We ran B3LYP-D4/C-PCM on the third stable intermediate on the aqueous H₃PO₄ pathway for Ta-O bond breaking in TaO(OH)₂-OTaO(OH)₂ as a cluster model of Ta₂O₅ (6 further explicit waters, etchant at 1 mol/L, a path on which the metal first binds the new group; at this point: with the bond whole and a new group other than water on the metal) and found that its length of the Ta–O bond to the leaving group is 2.330 Å.
We ran DFT (r2SCAN) on interstitial O near the interface of SiO2 on the polar faces of GaN (0.2 Å into the GaN from interface 1, the Ga face, (0001), of GaN against SiO2, bonded to 4 Ga at charge +2, bonded to 3 Ga at charge -2, Fermi level at the VBM of GaN, against O2 molecules) (remark: one site in one model; not checked against measurements) and found that its formation energy for a defect charge of 0 is 0.09 eV.
When an O atom (neighbours Zn at 1.93 Å (which has 4 O), In at 2.09 Å (5 O), In at 2.09 Å (5 O), In at 2.41 Å (6 O)) in amorphous In-Ga-Zn oxide (In:Ga:Zn = 2:1:2) (defect-free, quenched sample 2, 1 eV broadening, energy scale calibrated to ZnO's measured peak) is calculated with r2SCAN with half a core hole (remark: such values missed their lab check; a learned potential made the glass), the O K-edge absorption onset at a cross section of 0.25 Mb is 531.25 eV, the centroid energy of the O K-edge absorption spectrum between 528 and 548 eV is 538.78 eV, the position of the 1st of 4 absorption peaks at the O K edge is 532.8 eV, the O K-edge XAS peak position (peak 2 of 4) is 534.8 eV, the oxygen K-edge NEXAFS peak position (3rd peak out of 4) is 539.2 eV and the O K-edge XANES peak energy (peak 4 of 4) is 542.9 eV.
We ran hybrid DFT (HSE06) on Ag on Ti's site in tetragonal SrTiO3 [I4/mcm] (charge -2, spin 1/2, about Ci symmetry, nucleus: O with 2 Ti at 1.88 to 2.01 Å and 2 Sr at 2.57 to 2.65 Å, 5.9 Å from the atom with the most spin, mean of 2 alike) (remark: some of the distortion may be the host's own) and found that its isotropic hyperfine interaction with the oxygen-17 nucleus is -2.42 MHz, its axial component of the ¹⁷O hyperfine tensor, (A∥ − A_iso)/2 is -0.63 MHz, its ¹⁷O quadrupolar coupling constant CQ is -0.86 MHz, its EFG asymmetry parameter η is 0.31, its net spin within the atom's Voronoi cell is 0.003 electrons and its p-projected spin magnetization within the atom's PAW sphere is 0.003 electrons.
We ran HSE06 ΔSCF on r2SCAN+rVV10 geometries on an N atom (in C11H24HfN3; bonded to 2 C and Hf; N-C 1.45 Å, N-Hf 2.08 Å) of reacted HfCp(NMe2)3 (turned into C11H24HfN3 (with H from the slab, on O)) on hydroxyl-covered anatase TiO₂(001) with a terminal OH density of 4.7 × 10¹⁴ cm⁻² (coverage = 0.78/nm2) (remark: not checked against measurements; the real surface's full reconstruction is left out; other products may be lower) and found that its core-level N 1s binding-energy shift relative to N bonded to 2 C and Hf in gaseous HfCp(NMe2)3, a mean over 3 such atoms is -0.32 eV.
When the etch step *Zn + *SH + HF(g) + HF(g) → *Zn-F + HF(g) + H2S(g) (HF turning SH into H2S, with a second HF as the proton's relay) on zinc-blende ZnS (110) carrying a H₂S per top Zn, a third of them as dissociated SH and H (1.22 nm² slab cell) is calculated with r2SCAN+rVV10 (remark: other bonds change too; the reference surface relaxed to a lower form), the zero-point correction to ΔEr, non-interacting reactants to non-interacting products is -0.05 eV.
We ran r2SCAN+rVV10 on a ferroelectric o-phase (Pca21) Hf₀.₅Zr₀.₅O₂ (001) layer between two grounded Ta (110) contacts (8 cation planes thick, ordered alloy, bcc Ta strained to fit the film, abrupt single-domain model, polarization counted from cubic fluorite, polarized from bottom to top, with one O moved from the film's outermost layer into the electrode at the top interface, one per 79 Å², neutral cell, planes counted from the interface that the polarization points away from) (remark: not checked against measurements) and found that its DOS at the Fermi level in cation layer 7 is 0.015 per eV per cation and its DOS at the Fermi level in cation layer 8 is 0.28 per eV per cation.
When the reaction Hf(acac)* + F* + Sn(acac)2(g) → Hf(acac)2* + SnF(acac)(g) at a top Hf atom (originally bonded to 6 F) on HfF₄ (1̄11) (1.78 nm² slab cell) is calculated with HSE06-D3(BJ)//r2SCAN+rVV10 (remark: not checked against measurements), the ΔE_uptake of the ligand is -0.73 eV.
When an ordered monolayer of the carboxylic acid C7H6O2 (R-COOH → RCOO* + ½ H2, R = phenyl) on bare WC(0001), ending in W (areal density 3.42 nm⁻², 1-molecule supercell) is calculated with rev-vdW-DF2 (remark: this kind of calculation missed its lab check), the adlayer thickness from the outermost atom of the uncoated surface to that of the adsorbates, disregarding hydrogen is 7.0 Å.
We ran DFT (r2SCAN) on the Nᵢ-Sc_Ga complex in wurtzite GaN (charge 0, C1 but nearly Cs symmetry, local vibrational mode: the 2nd highest of 3, an asymmetric Ga-N-Sc stretch) and found that its ν_harm(¹⁵N) − ν_harm(¹⁴N) for isotopic substitution of the defect N is -17.1 cm⁻¹ and its ¹⁴N → ¹⁵N isotope shift of the harmonic frequency for an N atom 1.34 Å from the defect N atom is -4.2 cm⁻¹.
When the Sn_Si-Al_Si complex in alpha-quartz SiO₂ (charge 0, spin 1/2, about C1 symmetry, nucleus: O with 1 Si at 1.59 Å and 1 Al at 1.69 Å, 2.67 Å from the atom with the most spin) is calculated with r2SCAN on HSE06 geometries (remark: HSE06, which gave the structure, may spread the hole too far), the ¹⁷O quadrupolar coupling constant CQ is -3.10 MHz and the net spin within the atom's Voronoi cell is 0.072 electrons.
We ran rev-vdW-DF2 on Ir(100) with adsorbed C₆H₆ (remark: this method missed its lab check on binding energies) and found that its ΔG_ads (harmonic approximation, 200 °C, 10 Pa) is -1.82 eV, its ΔG_ads (harmonic approximation, 300 °C, 10 Pa) is -1.56 eV and its ΔG_ads (harmonic approximation, 400 °C, 10 Pa) is -1.30 eV.
We ran DFT (r2SCAN) on the point defect Ca_Mo in Mo₂N [I4₁/amd, #141] (remark: not checked against measurements; the host's order may not be its lowest; the perfect host can distort, which makes this less sure; the ideal crystal is unstable in this method; may not be converged with the cell's size) and found that its solution energy of Ca relative to bulk Ca and bulk Mo is -0.52 eV.
When an ordered monolayer of the alkyne C14H26 (R-C≡CH → RCC* + ½ H2, R = dodecyl) on adsorbate-free Pt(111) surface (areal density 3.75 nm⁻², 1-molecule supercell) is calculated with optB88-vdW on rev-vdW-DF2 geometries (remark: this kind of calculation missed its lab check; such changes were mostly too negative; noisy by about 0.05 eV), the work function change upon coating is -2.33 eV.
When an O atom (bonded to 1 Ga and 2 Zn; 1.74 Å from the defect) at interstitial H (charge -1; as a hydroxyl; nearest metals Zn at 2.3 Å, Zn at 2.3 Å, Zn at 2.4 Å, Zn at 2.6 Å and Zn at 2.9 Å) in amorphous oxide of Ga and Zn in the atomic ratio 1:5 is calculated with DFT (r2SCAN) (remark: not checked against measurements; a learned potential made the glass; it may ionize in a larger cell; metals trap two of the electrons, and in HSE06 such forms are almost never as stable as charge +1; includes a lasting rearrangement of the glass; without the cell's charged background, about 0.2 eV higher per unit of positive charge; with the core hole its sign may differ), the O 1s XPS binding energy shift (initial-state approximation) referenced to the mean of all O sites in the defect-free film is 0.00 eV and the defect-induced initial-state shift in the O 1s binding energy of the same atom is 0.63 eV.
When the reaction MoO₂Cl₂* + SiI₃* → MoO₂Cl* + SiClI₃* on hexagonal MoSi₂(101̄1) with Si termination is calculated with harmonic transition-state theory on RPBE//rev-vdW-DF2 (remark: a lower path, on which other bonds change too, may exist), the 300 °C reverse rate constant per site at unit coverages, log10(k/s⁻¹) is 0.2.